DFT results

Q: What does LDA give for LaNi2P2 [I4/mmm]?
A: The energy of formation is -1.05 eV per atom.

Task: estimate the r²SCAN result for A15 Nb₃Sb.
Answer: energy of formation -0.36 eV per atom